Simulation summary

| crystal | symmetry | case | method | result |
|---|---|---|---|---|
| palladium germanide Pd2Ge | #194 | at 7.5 GPa | GGA-PBE | density of states within about 0.2 eV of the Fermi energy 0.509 states/eV per atom |
| Pd4GeSi3 | Pm | - | RPBE | density of states within about 0.2 eV of the Fermi energy 0.281 states/eV per atom |
| barium strontium ruthenium oxide BaSrRu2O6 | #38 | +0.5% biaxial strain in the (010) plane | DFT-LDA | density of states within about 0.2 eV of the Fermi energy 0.610 states/eV per atom |
| AlB2N2P | #44 | -2.4% biaxial strain in the (001) plane | GGA-PBEsol | density of states within about 0.2 eV of the Fermi energy 0.110 states/eV per atom; elastic strain energy 15.83 meV atom⁻¹; mean in-plane normal stress in the tension-positive convention -8.489 GPa |
| SnSiGe2 | #156 | +2% biaxial strain in the (0001) plane | PW91+SOC | density of states within about 0.2 eV of the Fermi energy 0.079 states/eV per atom |
| intermetallic CoCu | #12 | - | GGA-PBEsol | density of states within about 0.2 eV of the Fermi energy 0.831 states/eV per atom; average Fermi velocity 3.059 10⁵ m/s; spin polarization near the Fermi level -59.66 %; largest local spin magnetic moment μ_spin 1.568 μB |
| intermetallic Ti2Ga | #194 | +2% uniaxial strain along [11-20] | TPSS | density of states within about 0.2 eV of the Fermi energy 1.193 states/eV per atom |
| vanadium(IV) sulfide | - | ultrathin sheet, on the lattice of TaS2 | DFT-LDA | density of states within about 0.2 eV of the Fermi energy 0.793 states/eV per atom; spin polarization near the Fermi level 5.35 %; largest local spin magnetic moment μ_spin 0.416 μB |
| SiSn | #160 | -1.5% biaxial strain in the (0001) plane | DFT-LDA | density of states within about 0.2 eV of the Fermi energy 0.152 states/eV per atom |
| intermetallic SrTiNi2Zn | #38 | +2% biaxial strain in the (001) plane, other dimensions held | r²SCAN | density of states within about 0.2 eV of the Fermi energy 0.828 states/eV per atom; elastic strain energy 4.131 meV atom⁻¹; mean in-plane normal stress in the tension-positive convention 2.027 GPa |
| gold germanide Au3Ge | #225 | at 15 GPa | r²SCAN | density of states within about 0.2 eV of the Fermi energy 0.153 states/eV per atom; average Fermi velocity 13.64 10⁵ m/s; elastic constant C11 200.9 GPa; elastic constant C12 205.2 GPa; elastic constant C44 36.34 GPa |
| scandium niobium sulfide ScNbS4 | #10 | +2.25% biaxial strain in the (100) plane, other dimensions held | GGA-PBEsol | density of states within about 0.2 eV of the Fermi energy 0.126 states/eV per atom |
| Ge3SSe5 | #156 | - | r²SCAN | density of states within about 0.2 eV of the Fermi energy 0.148 states/eV per atom |
| ruthenium iridium oxide RuIrO4 | #65 | -0.8% biaxial strain in the (010) plane | r²SCAN | density of states within about 0.2 eV of the Fermi energy 0.425 states/eV per atom; elastic strain energy 3.491 meV atom⁻¹; mean in-plane normal stress in the tension-positive convention -6.176 GPa |
| CSi2 | #156 | - | r²SCAN | density of states within about 0.2 eV of the Fermi energy 0.160 states/eV per atom; GH 93.18 GPa; E_Hill 230.9 GPa; elastic constant C11 257.7 GPa; elastic constant C12 32.94 GPa; elastic constant C13 102.7 GPa |
| tungsten rhenium telluride WReTe4 | #187 | at 6 GPa | rev-vdW-DF2 | density of states within about 0.2 eV of the Fermi energy 0.612 states/eV per atom |